DFT results

1. tetragonal NbO3Sr, neutral V_Sr center, 40-atom cell: PBEsol mean density of states in a window of roughly ±0.4 eV centred on EF 0.234 states/eV per atom
2. hexagonal Ge3HfPRh6 (P-6m2, No. 187), neutral H_i center, 33-atom cell: rev-vdW-DF2 mean density of states in a window of roughly ±0.4 eV centred on EF 0.458 states/eV per atom
3. orthorhombic AgAu2 (Fddd, No. 70), Cd_Ag center, 1 in 8: OFR2 mean density of states in a window of roughly ±0.4 eV centred on EF 0.296 states/eV per atom
4. orthorhombic Ni3YZn2 (Cmmm, No. 65): r2SCAN mean density of states in a window of roughly ±0.4 eV centred on EF 0.585 states/eV per atom